Simulation summary

At the r2SCAN with HSE06 band edges level, substitutional Eu on the Al site in WZ aluminum arsenide (at the chemical potential limit most favorable to the defect) shows a formation energy at the VBM for charge state +2 of 2.83 eV, a formation energy at the VBM for charge state +1 of 2.31 eV, a formation energy at the VBM for charge state 0 of 2.21 eV, a formation energy at the VBM for charge state -1 of 3.17 eV and a formation energy at the VBM for charge state -2 of 6.15 eV.
According to r2SCAN with HSE06 band edges, Ga vacancy in defect chalcopyrite ZnGa2S4 [I-4] (site 2b at 0 0 0.5, in the growth that favours it most) (remark: further charges may be stable) has a formation energy at the VBM for charge state +3 of 0.72 eV, a formation energy at the VBM for charge state +2 of 0.98 eV, a formation energy at the VBM for charge state +1 of 1.80 eV, a formation energy at the VBM for charge state 0 of 3.65 eV, a formation energy at the VBM for charge state -1 of 4.65 eV and a formation energy at the VBM for charge state -2 of 6.27 eV.
According to r2SCAN+rVV10 with HSE06 band edges, an Al monovacancy in tetragonal AgZn2AlTe4 [I-42m] (at the chemical potential limit most favorable to the defect) (remark: further charges may be stable) has a formation energy at the VBM for charge state +3 of 1.90 eV, a formation energy at the VBM for charge state +2 of 1.96 eV, a formation energy at the VBM for charge state +1 of 2.07 eV, a formation energy at the VBM for charge state 0 of 1.71 eV, a formation energy at the VBM for charge state -1 of 2.19 eV and a formation energy at the VBM for charge state -2 of 3.19 eV.
According to r2SCAN+rVV10 with HSE06 band edges, substitutional vanadium on the La site in orthorhombic BaLaAuTeSe2 [Cmcm] (at the chemical potential limit most favorable to the defect) (remark: further charges may be stable) has a formation energy at the VBM for charge state +2 of 1.63 eV, a formation energy at the VBM for charge state +1 of 1.18 eV, a formation energy at the VBM for charge state 0 of 1.20 eV and a formation energy at the VBM for charge state -1 of 1.76 eV.